| compound | symmetry | case | functional | calculated E_gap [eV] |
|---|---|---|---|---|
| tetragonal hafnium zirconium oxide HfZr₄O₁₀ | I4/m | +0.75% biaxial strain in the (001) plane | HSE06@PBE | 5.31 |
| rhombohedral Mg₄Zn₄S₅Se₃ | R3m | -3% biaxial strain in the (0001) plane, other dimensions held | PBEsol | 1.92 |
| tetragonal intermetallic AgCoAl | I4mm | +3% biaxial strain in the (001) plane | revPBE | 0.00 |
| trigonal Ge₂Ga₂O₅ | P3̄m1 | - | HSE06@PBE | 1.52 |